Simulation summary

formula  system  theory  remark  result
the reaction Al(CH3)2* + MoO2Cl2* → Al(CH3)2Cl* + MoO2Cl* on Mo(111)  -  RPBE//rev-vdW-DF2  this method puts whole depositions too far uphill  reaction energy E_rxn, non-interacting separate adsorbates -0.70 eV
Ru(0001) with a terrace O coverage of 4.0 nm⁻²  etch step *RuO + *O → RuO2(g) (the Ru is an adatom, and takes O from the terrace), 1.01 nm² surface cell  RPBE//r²SCAN+rVV10  not checked against measurements; a structure isn't fully relaxed  energy of reaction forming the adsorbed product, lowest-energy structure found -0.15 eV